Simulation summary

With r2SCAN+rVV10, we obtain for a surface N atom (bonded to 2 H and Si, and to Al of the adsorbate; donating 2 H bonds to N; level with the adsorbate-free surface's top heavy atom) beside intact adsorbed AlMeCl2 on β-Si₃N₄(0001) surface with 6.0 NH₂ and 6.0 NH groups per nm² (at a coverage of 0.67/nm²) a length of the shortest nitrogen–hydrogen bond of 1.03 Å, a longest N-H bond distance of 1.04 Å, a N-Si bond distance of 1.80 Å, a N–Al(ads) bond length of 1.95 Å and a min. donated HB length (H···N) of 1.86 Å.

With r2SCAN+rVV10, we obtain for an N atom (bonded to 2 H and N, and to Hf of the surface; donating an H bond to O) of intact adsorbed N2H4 on clean m-HfO₂(1̄11) (at a coverage of 0.76/nm²) a length of the shortest nitrogen–hydrogen bond of 1.02 Å, a longest N-H bond distance of 1.04 Å, a r(N-N) of 1.46 Å, a N–Hf bond length to the surface of 2.44 Å, a H···A contact length of the donated hydrogen bond (A = O) of 1.88 Å and a height above the topmost non-hydrogen atom of the adsorbate-free surface of 0.9 Å.